First-principles data

When the (100) surface of Cd4ZnSTe4 (space group Imm2) (6.7 Å film) is calculated with vdW-DF3-opt1 (remark: doubtful: it includes the strain energy of another functional's geometry), the surface energy per unit area is 0.39 J/m2. We ran r2SCAN meta-GGA on a tetragonal intermetallic TiIn₃(100) slab (space group I4/mmm) (6.2 Å thick film) and found that its surface energy per unit area is 1.07 J/m2. We ran DFT-LDA on an AuCu3-type YTl₃(111) slab (space group Pm3̄m) (5.4 Å thick film) (remark: doubtful: it includes the strain energy of another functional's geometry) and found that its surface energy per unit area is 0.80 J/m2. When an orthorhombic yttrium nickelate(001) slab (5.1 Å thick film) is calculated with DFT-LDA (remark: doubtful: it includes the strain energy of another functional's geometry), the surface energy per unit area is 1.67 J/m2.